At the transition-state theory on HSE06-D3(BJ)//r2SCAN+rVV10 level, the reaction Si3H8(g) → Si2H5* + SiH3* (dissociative adsorption; the two halves go to facing atoms of two dimer rows) at whichever two nearby dimer atoms give the lowest path (bare Si and bare Si) on clean Si(001) 2×1 (2.36 nm² supercell) (remark: r2SCAN+rVV10 missed its lab check on barriers; a lower path may exist; a state with two lone dangling bonds may have a lower, spin-polarized form; its electronic state is in doubt) shows a log10 of the rate constant in s⁻¹ from the adsorbed state at 800 °C of 7.0 and a log10 of the rate constant in s⁻¹ from the adsorbed state at 1000 °C of 8.0.
At the transition-state theory on rev-vdW-DF2//r2SCAN+rVV10 level, the reaction O-H* + Si2H6 → O-SiH2(SiH3)* + H2 (first ligand exchange) on amorphous SiO$_{2}$ with a surface OH density of 4.1 nm⁻² (cell area 1.45 nm²) (remark: r2SCAN+rVV10 missed its lab check on barriers; one patch of a glass that a learned potential made) shows a log10 of the rate constant (s⁻¹) for reaction from the adsorbed state at 300 °C of -1.5 and a log10 of the rate constant (s⁻¹) for reaction from the adsorbed state at 400 °C of 0.2.
According to transition-state theory on HSE06-D3(BJ)//r2SCAN+rVV10, the reaction Si3H8(g) → SiH(SiH3)2* + H* (dissociative adsorption) at the two atoms of one dimer (bare Ge and bare Ge) on clean Si(001) 2×1 (2.36 nm² supercell) (remark: r2SCAN+rVV10 missed its lab check on barriers) has a log10 of the rate constant in s⁻¹ from the adsorbed state at 800 °C of 9.2 and a log10 of the rate constant in s⁻¹ from the adsorbed state at 1000 °C of 9.5.